Calculated properties

ZrZn5 (Cmmm); DFT (r2SCAN); wavelength (dip in reflectance): 430 nm; reflectance (dip in reflectance): 47 %